First-principles data

compound; space group; system; theory; remark; result
Ag4Ga3InLa2; P-4m2, tetragonal; -; r2SCAN+D3(BJ)-ATM; -; near-Fermi-level density of states (DOS, window half-width ≈ 0.4 eV) 0.541 states/eV per atom
IrMo5V6; Immm, orthorhombic; neutral Ir antisite on the Mo site (site 2 of 3), 24 atoms per supercell; DFT-r2SCAN; -; near-Fermi-level density of states (DOS, window half-width ≈ 0.4 eV) 0.542 states/eV per atom
AgLa4Mg3; P4/mmm, tetragonal; neutral interstitial La, 32 atoms per supercell; DFT (LDA); -; near-Fermi-level density of states (DOS, window half-width ≈ 0.4 eV) 0.909 states/eV per atom
Ti6AuAs2; P31m; -; mBEEF; -; near-Fermi-level density of states (DOS, window half-width ≈ 0.4 eV) 0.732 states/eV per atom
CuHf2Zn6; P-3m1, trigonal; -; r2SCAN-L; -; near-Fermi-level density of states (DOS, window half-width ≈ 0.4 eV) 0.601 states/eV per atom
Nb3Te; Pm-3n, cubic; Se replacing Te, 25% Se-doped; LAK; -; near-Fermi-level density of states (DOS, window half-width ≈ 0.4 eV) 0.524 states/eV per atom
Y2PdCu3Ga4; P-4m2; neutral Ga vacancy (site 3 of 3), 30-atom cell; r2SCAN+SOC; -; near-Fermi-level density of states (DOS, window half-width ≈ 0.4 eV) 0.466 states/eV per atom
A15 CoV3; -; Nb replacing Co, substituted fraction x = 1/8; DFT-r2SCAN; -; near-Fermi-level density of states (DOS, window half-width ≈ 0.4 eV) 0.929 states/eV per atom
C6Nb5Si2Ta3; P3m1, trigonal; -; TPSS; doubtful; near-Fermi-level density of states (DOS, window half-width ≈ 0.4 eV) 0.389 states/eV per atom
Mo5Nb3; Im-3m, cubic; Sn replacing Nb, substituted fraction x = 1/12; DFT-PBEsol; -; near-Fermi-level density of states (DOS, window half-width ≈ 0.4 eV) 0.660 states/eV per atom
Al4CoNi2Ti; P4/mmm, tetragonal; Mg replacing Ti, substituted fraction x = 1/4; r2SCAN+SOC; -; near-Fermi-level density of states (DOS, window half-width ≈ 0.4 eV) 0.499 states/eV per atom
AgAl7; Fm-3m, cubic; Zn replacing Al (next to 2 Ag and 10 Al), substituted fraction x = 1/28; r2SCAN+D3(BJ); -; near-Fermi-level density of states (DOS, window half-width ≈ 0.4 eV) 0.336 states/eV per atom
FeMn2Ni2Pd; P4mm, tetragonal; -; DFT-r2SCAN; -; "near-Fermi-level density of states (DOS, window half-width ≈ 0.4 eV) 0.499 states/eV per atom; spin polarization around the Fermi energy -46.05 %; maximum site-projected spin moment 3.973 Bohr magnetons"
Hf2Nb2S10Zr; P3m1, trigonal; neutral vacant S site (site 9 of 10), 45 atoms per supercell; HSE06+D3(BJ); -; near-Fermi-level density of states (DOS, window half-width ≈ 0.4 eV) 0.224 states/eV per atom
Au; Fm-3m; Ag substituting for Au, 3.7% Ag; SCAN+rVV10; -; near-Fermi-level density of states (DOS, window half-width ≈ 0.4 eV) 0.271 states/eV per atom
Si2Y; P6/mmm, hexagonal; -; optB88-vdW; -; near-Fermi-level density of states (DOS, window half-width ≈ 0.4 eV) 0.529 states/eV per atom
GaSe4Ta4Te4; F-43m, cubic; Al replacing Ga, substituted fraction x = 1/4; BEEF-vdW; -; near-Fermi-level density of states (DOS, window half-width ≈ 0.4 eV) 0.595 states/eV per atom
D022 Pt3V; -; Sn replacing vanadium, substituted fraction x = 1/9; BEEF-vdW; -; "near-Fermi-level density of states (DOS, window half-width ≈ 0.4 eV) 0.923 states/eV per atom; spin polarization around the Fermi energy 18.95 %; cell spin magnetic moment 4.205 Bohr magnetons; maximum site-projected spin moment 0.813 Bohr magnetons"
NiPtSb4; P2/m, monoclinic; -; DFT-PBEsol; -; near-Fermi-level density of states (DOS, window half-width ≈ 0.4 eV) 0.363 states/eV per atom
AgAu12Zn3; P4/mmm, tetragonal; neutral vacant Au site (site 3 of 5), 32 atoms per supercell; DFT-PBEsol; -; near-Fermi-level density of states (DOS, window half-width ≈ 0.4 eV) 0.296 states/eV per atom
CuO4Ru; Pnc2, orthorhombic; Sn replacing Ru, substituted fraction x = 1/4; PBEsol+U; doubtful: a missing or small moment may come from starting with too little spin, or none; near-Fermi-level density of states (DOS, window half-width ≈ 0.4 eV) 0.537 states/eV per atom
Hf3Si2; P4/mbm; -; DFT-HSE06; -; near-Fermi-level density of states (DOS, window half-width ≈ 0.4 eV) 0.506 states/eV per atom
D022 Pd3V; I4/mmm, tetragonal; Ta replacing vanadium, substituted fraction x = 1/8; DFT-PBEsol; doubtful; "near-Fermi-level density of states (DOS, window half-width ≈ 0.4 eV) 0.815 states/eV per atom; spin polarization around the Fermi energy 11.96 %; cell spin magnetic moment 2.239 Bohr magnetons; maximum site-projected spin moment 0.892 Bohr magnetons"
NiO6PtSr2; R-3, rhombohedral; -; DFT-r2SCAN; -; near-Fermi-level density of states (DOS, window half-width ≈ 0.4 eV) 0.494 states/eV per atom
AlMgPt; Pnma, orthorhombic; neutral vacant Mg site, 24 atoms per supercell; r2SCAN+rVV10; -; near-Fermi-level density of states (DOS, window half-width ≈ 0.4 eV) 0.346 states/eV per atom
Hf2NiAl3; R-3m; -; DFT-HSE06; -; near-Fermi-level density of states (DOS, window half-width ≈ 0.4 eV) 0.560 states/eV per atom
AlMg5Pt6; Immm, orthorhombic; -; OFR2; -; near-Fermi-level density of states (DOS, window half-width ≈ 0.4 eV) 0.222 states/eV per atom
Ga5NiSc; P4/mmm, tetragonal; -; DFT-PBEsol; -; near-Fermi-level density of states (DOS, window half-width ≈ 0.4 eV) 0.354 states/eV per atom
ordered Sc3.5Ga1.5N; Cmmm, orthorhombic; -; DFT (LDA); -; near-Fermi-level density of states (DOS, window half-width ≈ 0.4 eV) 0.511 states/eV per atom
Se7TaTeW3; P3m1, trigonal; Bi replacing Te, substituted fraction x = 1/4; HSEsol; -; near-Fermi-level density of states (DOS, window half-width ≈ 0.4 eV) 0.148 states/eV per atom
Ge3Si3Ta2W; C2, monoclinic; Hf replacing Ta, substituted fraction x = 1/6; DFT-HSE06; -; near-Fermi-level density of states (DOS, window half-width ≈ 0.4 eV) 0.224 states/eV per atom
Hf3Te2; I4/mmm; Sn substituting for Hf (10-fold site), 1 in 15; DFT (LDA); -; near-Fermi-level density of states (DOS, window half-width ≈ 0.4 eV) 0.549 states/eV per atom